Simulation summary

An O_i^0 center in K3TiNb2O9 (P-3m1, No. 164) (30-atom supercell, referenced to the pure elements) was studied in DFT-HSE06 (remark: doubtful: it includes the strain energy of another functional's geometry), where its defect formation energy equals -0.90 eV.
Within vdW-DF-cx, a (100) surface slab of Ca2Ni2Ge (~9 Å thick, indexed on the ordered crystal's axes, outermost Ca replaced by Sr) is found to have a work function of 1.09 eV.
La3Cu4Al4 (I-43m, No. 217) was studied in PET-OMat-S (machine-learned potential), where its volume equals 20.6 Å³/atom.
Within r2SCAN+SOC, AuGa (Pnma, No. 62) is found to have a density of states within about 0.2 eV of the Fermi level of 0.218 states/eV per atom.
Within DFT-PBEsol, Fe2Co3Ir7 (Cmmm, No. 65) is found to have a bulk modulus of 284 GPa.
Within PBEsol+DMFT, a Pt_Pd center (12-fold site) in ZrPd7As2 (Fmmm, No. 69) (1 of 21 replaced) is found to have a largest lasting moment of a d shell in the paramagnet of 0.036 μB and a largest instantaneous moment of a d shell of 0.761 μB.
Within DFT-r2SCAN, Cu4CdHgSn2Te8 (Amm2, No. 38) is found to have a volume of 30.3 Å³/atom.
An Au_Ge center in GeAs2Te4 (R-3m, No. 166) (1 of 4 replaced) was studied in DFT-HSE06 (remark: doubtful: it includes the strain energy of another functional's geometry), where its substitution energy equals 0.46 eV.
Within DFT-HSE06, SrCaMgP2 (010) (Cmc21, No. 36) (8.2 Å thick) is found to have a calculated band gap of 1.47 eV.
MgCdSSe (11-20) (P3m1, No. 156) (6.3 Å thick) was studied in DFT-PBEsol, where its surface energy equals 0.46 J/m2.
Within DFT-r2SCAN, Sc substituting for Cu in SrCu2O3 (Cmmm) (1 in 12) is found to have a density of states within about 0.4 eV of the Fermi level of 0.301 states/eV per atom.
MgLa2Zn4In3 (C222) was studied in r2SCAN+SOC, where its density of states within about 0.4 eV of the Fermi level equals 0.364 states/eV per atom.
Within HISS, vanadium incorporated on the Nb sublattice in NbSn5 (Pmma, No. 51) (1 of 4 replaced) is found to have a density of states within about 0.4 eV of the Fermi level of 0.359 states/eV per atom.
MgCuSi (P31m, No. 157) was studied in DFT-PBEsol, where its density of states within about 0.4 eV of the Fermi level equals 0.382 states/eV per atom.
Cu4Al4S4TeSe3 (Pm, No. 6) was studied in PET-MAD-S 1.6 (machine-learned potential), where its bulk modulus equals 68 GPa.
B19 WIr (110) (5.9 Å thick) was studied in vdW-DF-C09, where its work function equals 4.26 eV.
Within PET-OMat-S (machine-learned potential), a Mn_Nb center in Nb2V3Al (P63/mmc, No. 194) (1 of 12 replaced) is found to have a substitution energy of 0.91 eV.
VWTaC3 (P3m1, No. 156) was studied in r2SCAN-L, where its density of states within about 0.4 eV of the Fermi level equals 0.506 states/eV per atom.
Cs3AuGe4 (100) (Pmmn, No. 59) (17.8 Å thick) was studied in DFT-PBEsol, where its electron affinity equals 2.21 eV.
Within PET-OMAD-S (machine-learned potential), Ca3Pd2Ga3Ge (P-62m, No. 189) is found to have a volume of 19.9 Å³/atom.
The (010) surface of Ti6MoCo5 (Cmmm) (6.3 Å film) was studied in DFT-PBEsol, where its work function equals 4.32 eV.
A V_Si^0 center (next to 2 Mo, 5 Si and 3 Ta) in TaNb2Mo2Si10 (Fmmm, No. 69) (45-atom supercell, referenced to the pure elements) was studied in DFT-r2SCAN, where its defect formation energy equals 3.10 eV.
Within DFT-HSE06, a S_Zn^0 center (site 2 of 2) in MgZn2S3 (P31m, No. 157) (36-atom supercell) is found to have a calculated widest gap near the Fermi level of 2.397 eV and a calculated gap between filled and empty levels of 2.397 eV.
The (11-20) surface of La2RuSi (R3m) (4.2 Å film) was studied in DFT-r2SCAN, where its mean distance to the nearest neighbour equals 2.583 Å, its distance between the film's outermost nuclei equals 2.792 Å and its shortest distance between two atoms equals 2.439 Å.
Sc4P3S (Cmmm, No. 65) was studied in LAK (remark: doubtful: it includes the strain energy of another functional's geometry), where its energy of formation equals -1.77 eV/atom.
A Hf_Zr center in ZrNb2CN2 (P-3m1, No. 164) (1 of 4 replaced) was studied in DFT-r2SCAN (remark: doubtful), where its substitution energy equals 0.03 eV.
Within WC, the (100) surface of BaMgSnAs2 (Cmc21) (9.1 Å film) (remark: doubtful: it includes the strain energy of another functional's geometry) is found to have a surface energy of 0.68 J/m2.
BaMgBiH (P4/nmm, No. 129) was studied in MACE-MPA-0 (machine-learned potential), where its shear modulus (Hill average) equals 18.29 GPa, its Young's modulus (Hill average) equals 45.02 GPa, its elastic constant C11 equals 64.11 GPa, its elastic constant C12 equals 18.23 GPa, its elastic constant C13 equals 21.07 GPa and its elastic constant C33 equals 26.10 GPa.
Within WC, CaCuAl (100) (Pnma, No. 62) (7.0 Å thick) is found to have a work function of 3.27 eV.
Within DFT-PBEsol, the (110) surface of HfZr2Ti2N5 (I4mm) (4.4 Å film) is found to have a work function of 2.66 eV.
Within DFT-HSE06, Al substituting for Si (site 5 of 6) in Si3GeSn2 (P3m1) (1 in 18) is found to have a density of states within about 0.4 eV of the Fermi level of 0.086 states/eV per atom.
Co6Al5Ge (010) (Cmmm, No. 65) (18.0 Å thick) was studied in BEEF-vdW (remark: doubtful), where its work function equals 4.99 eV.